Co$_{2}$PdNi$_{2}$(10$\bar{1}$1) surface (space group R$\bar{3}$m, rhombohedral), film 4.4 angstroms in thickness; PBEsol+DMFT; largest long-lived d-shell local moment in the paramagnetic state: 1.565 Bohr magnetons; max. instantaneous d moment: 1.871 Bohr magnetons; quasiparticle mass enhancement: 4.040
Ti$_{3}$Ru$_{2}$Pt(1 0 1) surface (space group P4/mmm, tetragonal), film 5.9 angstroms in thickness; vdW-DF3-opt1; DOS near E$_{F}$ (about ±0.2 eV): 0.932 states/eV per atom
Hf$_{2}$O (space group Pnnm, orthorhombic), point defect $\mathrm{Se_{O}}$, 1 of 8 replaced; DFT (LDA); DOS near E$_{F}$ (about ±0.4 eV): 0.384 states/eV per atom
Hf6InAl (space group P4/mmm), neutral Hf vacancy (next to 8 Hf and 4 In), 32-atom cell, from the pure elements; DFT-PBEsol; E$_{form}$: 2.15 eV
Na$_{2}$PdCl$_{6}$ (space group R$\bar{3}$, rhombohedral); r2SCAN+D3(BJ); conduction-band effective mass: 1.83 m₀
Y4Ru3Rh (space group P4/mmm), Ag substituting for Ru (site 2 of 3), 1 in 12; MACE-MPA-0 (machine-learned potential); substitution energy: -0.51 eV
TaNb$_{6}$C$_{3}$N$_{4}$ (space group Cm, monoclinic), point defect $\mathrm{F_{N}}$ (site 4 of 4), 1 of 12 replaced; hybrid DFT (HSE06) (remark: doubtful: it includes the strain energy of another functional's geometry); substitution energy: -0.68 eV
Hf$_{6}$CuZn$_{5}$ (space group C2/m, monoclinic); r2SCAN+SOC; DOS near E$_{F}$ (about ±0.4 eV): 0.642 states/eV per atom